DFT results

We ran RPBE//rev-vdW-DF2 on H_ad on the Si-terminated surface of (210)-oriented HfSi (cell edges b < c < a) (remark: the same calculation in rev-vdW-DF2 missed its lab check) and found that its formation energy (against H2(g)) is -0.07 eV.